* amorphous Hf64Al36 oxynitride with 21% N: r2SCAN+rVV10 (remark: a learned potential made the glass; this method failed its lab check; its conductivities tend to be low) Allen-Feldman thermal conductivity (600 K) 0.998 W/(m K)